First-principles data

At the ωB97M-V/SMD//B3LYP-D4 level, the first transition state in the aqueous cleavage of the Ge-N bond of Ge(OH)3-NHGeH3 (a cluster model of germanium oxynitride) by H2O2 (keeping its O-O bond) (3 further explicit waters, etchant at 1 mol/L, associative path; at this point: Ge-O forms and 2 H transfers) shows a Ge-N Wiberg bond order (bond to the leaving group) of 0.59, an intrinsic atomic orbital charge on the central Ge of 1.71 e, an intrinsic atomic orbital charge on the leaving N of -0.85 e and a Ge-O Wiberg bond order (forming bond) of 0.12.